Calculated properties

Compound	Space group	Case	Method	Remark	Result
Sr2ThIr8PbGe2Si6	P4/mmm	-	r2SCAN	-	bulk modulus 124 GPa
Pd2 Ta1	Immm	C at an interstitial site	r2SCAN	-	binding energy of one added C atom -1.07 eV; volume that one added C atom takes up 7.6 Å³; change of the cell's net moment with one C atom added 0.00 μB
Br4 Li2 Mg1	Cmmm	-	r2SCAN+rVV10	-	calculated band gap 5.4 eV
B16 Cd2 Pb1 Ti10	P3m1	-	r2SCAN	-	volume 10 Å³/atom
H8Si12C4O23F2	P1	-	HSE06	-	calculated band gap 6.1 eV
Al4 N3 Ti6	R-3m	-	r2SCAN	-	shear modulus 105 GPa; Young's modulus 258 GPa
Mo3 Ru1 Ta1 Ti2	Pnma	compare: mixture	LDA	-	calculated band gap in LDA 0.00 eV
Er1 Pt1	P63/mmc	-	r2SCAN	4f levels left out	calculated band gap 0.0 eV